First-principles data

We ran r2SCAN+rVV10 on perovskite CaZrO3 ((110) film at 0% biaxial strain, space group P-1) (remark: not checked against measurements) and found that its effective coordination number of Zr is 6, its largest displacement of Zr from its ideal site is 0.00 Å and its largest displacement of O from its ideal site is 0.65 Å.

When o-ZrO$_{2}$ (Pca2₁, polar) (film constrained in plane to the (001) net of the polar phase, biaxially strained by -3%, in its own energetically favored orientation) is calculated with r2SCAN+rVV10, the effective coordination number of Zr is 6.7, the mean bond length of Zr is 2.139 Å, the effective coordination number of O is 3.4 and the mean bond length of O is 2.137 Å.